DFT results

At the LDA level, Pt4Al5In (space group Cm) shows a density of states within about 0.2 eV of the Fermi energy of 0.179 states/eV per atom.
According to PBEsol, inverse Heusler Mn2CoGe (remark: doubtful) has a density of states within about 0.2 eV of the Fermi energy of 0.831 states/eV per atom, an average Fermi velocity of 1.241 10⁵ m/s, an electron spin polarization in an energy window around EF of 97.40 % and a maximum spin magnetic moment on a single atom of 2.640 μB.
According to r2SCAN, W4CuAgGa2 (space group Pm) (+1.5% (001) biaxial strain) has a density of states within about 0.2 eV of the Fermi energy of 0.397 states/eV per atom, an energy relative to the unstrained structure of 6.278 meV atom⁻¹ and an average in-plane normal stress (+ tensile, − compressive) of 4.259 GPa.
At the rVV10 level, Ti2MoSe2Te4 (space group P3m1) shows a density of states within about 0.2 eV of the Fermi energy of 0.557 states/eV per atom.
At the PBEsol+D3(BJ)+SOC level, BaMgAgGa (space group R3m) shows a density of states within about 0.2 eV of the Fermi energy of 0.657 states/eV per atom and an average Fermi velocity of 3.537 10⁵ m/s.
According to r2SCAN, TaNb4 (space group C2/m) has a density of states within about 0.2 eV of the Fermi energy of 1.407 states/eV per atom.
According to TASK, Al3Mo2Cu (space group P4/mmm) (-2% (001) biaxial strain) has a density of states within about 0.2 eV of the Fermi energy of 0.446 states/eV per atom.
At the HLE17 level, SrAg3Al2 (space group P6/mmm) (+3% uniaxial deformation along [0001]) shows a density of states within about 0.2 eV of the Fermi energy of 0.474 states/eV per atom.
According to HSE06, Cu8Ga (space group I4/mmm) has a density of states within about 0.2 eV of the Fermi energy of 0.241 states/eV per atom.
At the r2SCAN level, CaNiSi2 (space group Cmcm) shows a density of states within about 0.2 eV of the Fermi energy of 0.389 states/eV per atom, a G_VRH of 58.82 GPa, a Hill-averaged Young's modulus of 148.0 GPa, a Poisson's ratio (Voigt–Reuss–Hill average) of 0.258, a vL (polycrystal) of 6.835 km s⁻¹ and a transverse elastic wave velocity in the polycrystal of 3.904 km s⁻¹.
According to r2SCAN, MgZn4Se2Te3 (space group C2/m) (at 1.5 GPa) has a density of states within about 0.2 eV of the Fermi energy of 0.232 states/eV per atom.
At the HSE06 level, Zr6AlSnC2 (space group Fm-3m) shows a density of states within about 0.2 eV of the Fermi energy of 0.467 states/eV per atom.
At the HSE12s level, Fe3GaN (space group Cmcm) (remark: doubtful: it relaxed to a cell whose proportions differ from the given one's by over 8%) shows a density of states within about 0.2 eV of the Fermi energy of 0.221 states/eV per atom, an electron spin polarization in an energy window around EF of -7.01 % and a maximum spin magnetic moment on a single atom of 3.431 μB.
At the r2SCAN+SOC level, Au3AgIn3Sb2 (space group I-4m2) (-2% biaxial strain in the (110) plane) shows a density of states within about 0.2 eV of the Fermi energy of 0.284 states/eV per atom.
According to HSE12, TiPt2Al (space group P4/mmm) has a density of states within about 0.2 eV of the Fermi energy of 0.288 states/eV per atom, an average Fermi velocity of 6.321 10⁵ m/s, a Poisson's ratio (Voigt–Reuss–Hill average) of 0.306, a vL (polycrystal) of 5.103 km s⁻¹, a transverse elastic wave velocity in the polycrystal of 2.697 km s⁻¹ and an elastic-constant Debye temperature TD of 367.4 K.
According to r2SCAN, A15 Mo3Ir has a density of states within about 0.2 eV of the Fermi energy of 1.136 states/eV per atom.